DFT results

r2SCAN meta-GGA run on Ti5Si3 [No. 193], boron in an interstitial position (B_i), ground-state configuration, B adjacent to 6 Ti finished: shortest B-Ti distance = 2.24 Å, distance of B from the nearest ideal Ti site = 2.26 Å